DFT results

compound & space group & method & shear modulus (Hill average) [GPa] & Young's modulus (Hill average) [GPa] & Poisson's ratio (Hill average) \\
\hline
Ti$_{7}$VSi$_{8}$ & Pmmm & PET-OMat-S (machine-learned potential) & 44.52 & 120.3 & 0.351 \\